Computed values

crystal  symmetry  system  theory  remark  result
Ni₂B  I4/mcm  Fe_Ni, 1 in 16  PBEsol+DMFT  -  long-time d-shell moment in the paramagnet (maximum over sites) 1.352 Bohr magnetons; maximum equal-time d-shell moment 2.110 Bohr magnetons
MgFeIr2  Fm-3m  (110) surface, 6.4 Å film  PBEsol+DMFT  -  long-time d-shell moment in the paramagnet (maximum over sites) 2.550 Bohr magnetons; maximum equal-time d-shell moment 2.799 Bohr magnetons
RuAgCuO4  Imma  Co substituting for Ru, 1 in 4  PBEsol+DMFT  -  long-time d-shell moment in the paramagnet (maximum over sites) 2.014 Bohr magnetons; maximum equal-time d-shell moment 2.449 Bohr magnetons
NiAgIn2  Imm2  -  PBEsol+DMFT  -  long-time d-shell moment in the paramagnet (maximum over sites) 0.047 Bohr magnetons; maximum equal-time d-shell moment 0.940 Bohr magnetons; QP mass enhancement 1.147
Fe₃CoB₄  Cm  -  PBEsol+DMFT  -  long-time d-shell moment in the paramagnet (maximum over sites) 0.648 Bohr magnetons; maximum equal-time d-shell moment 1.771 Bohr magnetons; QP mass enhancement 1.816
L21 TiCo₂Al  -  Cu_Ti, 12.5% Cu  PBEsol+DMFT  -  long-time d-shell moment in the paramagnet (maximum over sites) 0.317 Bohr magnetons; maximum equal-time d-shell moment 1.584 Bohr magnetons
Ba₂PdCuP₂  P6̄m2  v_Pd⁰, 24-atom cell  PBEsol+DMFT  -  long-time d-shell moment in the paramagnet (maximum over sites) 0.023 Bohr magnetons; maximum equal-time d-shell moment 0.664 Bohr magnetons
MnPtCu2  I4/mmm  Ga substituting for Cu, 10% Ga  PBEsol+DMFT  -  long-time d-shell moment in the paramagnet (maximum over sites) 3.750 Bohr magnetons; maximum equal-time d-shell moment 3.868 Bohr magnetons
Hf₃NiGe₂  Pnma  -  PBEsol+DMFT  -  long-time d-shell moment in the paramagnet (maximum over sites) 0.058 Bohr magnetons; maximum equal-time d-shell moment 1.019 Bohr magnetons; QP mass enhancement 1.061
Ti2PtPdGa2  P-6m2  Al substituting for Ga (next to 3 Pd, 2 Pt and 6 Ti), 1 in 12  PBEsol+DMFT  -  long-time d-shell moment in the paramagnet (maximum over sites) 0.220 Bohr magnetons; maximum equal-time d-shell moment 1.617 Bohr magnetons
Sr₂Mn₃As₂O₂ (100) surface  I4/mmm  7.8 Å film  PBEsol+DMFT  -  long-time d-shell moment in the paramagnet (maximum over sites) 4.639 Bohr magnetons; maximum equal-time d-shell moment 4.675 Bohr magnetons
TiNb₃Co₈  P3m1  v_Co⁰ (site 2 of 4), 36-atom cell  PBEsol+DMFT  -  long-time d-shell moment in the paramagnet (maximum over sites) 0.455 Bohr magnetons; maximum equal-time d-shell moment 1.772 Bohr magnetons
CoCuO3  R-3  -  PBEsol+DMFT  -  long-time d-shell moment in the paramagnet (maximum over sites) 0.553 Bohr magnetons; maximum equal-time d-shell moment 1.476 Bohr magnetons
MgMnIn₄Se₇S  Cm  -  PBEsol+DMFT  -  long-time d-shell moment in the paramagnet (maximum over sites) 4.445 Bohr magnetons; maximum equal-time d-shell moment 4.493 Bohr magnetons
Cu₂MoBr₆  R3̄  ultrathin sheet, 1 layer  PBEsol+DMFT  -  long-time d-shell moment in the paramagnet (maximum over sites) 2.270 Bohr magnetons; maximum equal-time d-shell moment 2.688 Bohr magnetons
wurtz-stannite MgCu₂SiS₄  -  Mn_Cu, 1 in 8  PBEsol+DMFT  -  long-time d-shell moment in the paramagnet (maximum over sites) 3.822 Bohr magnetons; maximum equal-time d-shell moment 3.868 Bohr magnetons
SrRhF6  R-3m  neutral H interstitial, 24-atom cell  PBEsol+DMFT  -  long-time d-shell moment in the paramagnet (maximum over sites) 0.923 Bohr magnetons; maximum equal-time d-shell moment 1.337 Bohr magnetons
Cu2Cr3SbSe8  R-3m  neutral Cr-on-Cu antisite, 28-atom cell  PBEsol+DMFT  -  long-time d-shell moment in the paramagnet (maximum over sites) 4.312 Bohr magnetons; maximum equal-time d-shell moment 4.406 Bohr magnetons
Sc2CoAs  Amm2  (010) surface, 10.7 Å film  PBEsol+DMFT  -  long-time d-shell moment in the paramagnet (maximum over sites) 0.945 Bohr magnetons; maximum equal-time d-shell moment 1.597 Bohr magnetons; QP mass enhancement 1.792
Ti₃VTe₆  R3̄  Hf_Ti (6-fold site), 1 in 12  PBEsol+DMFT  -  long-time d-shell moment in the paramagnet (maximum over sites) 2.331 Bohr magnetons; maximum equal-time d-shell moment 2.741 Bohr magnetons
YMn2Si  R3m  -  PBEsol+DMFT  -  long-time d-shell moment in the paramagnet (maximum over sites) 0.561 Bohr magnetons; maximum equal-time d-shell moment 2.080 Bohr magnetons
Mg₄Rh₂Ag₃ (101̄0) surface  P3̄m1  7.7 Å film  PBEsol+DMFT  -  long-time d-shell moment in the paramagnet (maximum over sites) 0.050 Bohr magnetons; maximum equal-time d-shell moment 0.960 Bohr magnetons; QP mass enhancement 1.063
IrRh₂Zn (100) surface  I4̄m2  3.8 Å film  PBEsol+DMFT  -  long-time d-shell moment in the paramagnet (maximum over sites) 0.225 Bohr magnetons; maximum equal-time d-shell moment 1.267 Bohr magnetons; QP mass enhancement 1.194
Nb₂MoAl₉  C2/m  Nb_Al⁰ (site 3 of 5), 36-atom cell  PBEsol+DMFT  -  long-time d-shell moment in the paramagnet (maximum over sites) 0.322 Bohr magnetons; maximum equal-time d-shell moment 1.750 Bohr magnetons
PdNiCu  I4mm  -  PBEsol+DMFT  -  long-time d-shell moment in the paramagnet (maximum over sites) 0.516 Bohr magnetons; maximum equal-time d-shell moment 1.026 Bohr magnetons
Hf3TiAl8  R3m  Nb substituting for Hf (next to 12 Al, 1 Hf and 3 Ti), 1 in 12  PBEsol+DMFT  -  long-time d-shell moment in the paramagnet (maximum over sites) 0.187 Bohr magnetons; maximum equal-time d-shell moment 1.754 Bohr magnetons
NiZnGeO₄  Cmcm  F_O (3-fold site), 12.5% F  PBEsol+DMFT  not the ground state  long-time d-shell moment in the paramagnet (maximum over sites) 1.903 Bohr magnetons; maximum equal-time d-shell moment 1.930 Bohr magnetons
Mn₅NiS₈  I4̄m2  Ti_Mn (6-fold site), 1 in 10  PBEsol+DMFT  -  long-time d-shell moment in the paramagnet (maximum over sites) 3.920 Bohr magnetons; maximum equal-time d-shell moment 4.040 Bohr magnetons
MnPd₂Au  P4/mmm  Mg_Mn, 12.5% Mg  PBEsol+DMFT  -  long-time d-shell moment in the paramagnet (maximum over sites) 4.089 Bohr magnetons; maximum equal-time d-shell moment 4.168 Bohr magnetons
Nb₂Mn₃Ge  R3̄m  -  PBEsol+DMFT  -  long-time d-shell moment in the paramagnet (maximum over sites) 1.364 Bohr magnetons; maximum equal-time d-shell moment 2.401 Bohr magnetons
Fe₅Pt₂Pd₂Ni (110) surface  P4mm  3.7 Å film  PBEsol+DMFT  -  long-time d-shell moment in the paramagnet (maximum over sites) 2.897 Bohr magnetons; maximum equal-time d-shell moment 3.012 Bohr magnetons
V₂CoNiSi₂  P4̄m2  -  PBEsol+DMFT  -  long-time d-shell moment in the paramagnet (maximum over sites) 0.414 Bohr magnetons; maximum equal-time d-shell moment 1.891 Bohr magnetons